Computed values

Within r2SCAN+rVV10, monolayer GeS in the SnS structure (relaxed from an initially polar configuration at a biaxial strain of +1%) (remark: not checked against measurements) is found to have a 2D stress along the armchair axis (positive if tensile) of 0.35 N/m and a 2D stress along the zigzag axis (positive if tensile) of 0.69 N/m.